{"formula": "BaIrO3 (barium iridate)", "sg": "Pm-3m", "xc": "RPBE", "energy of formation [eV/atom]": -1.50}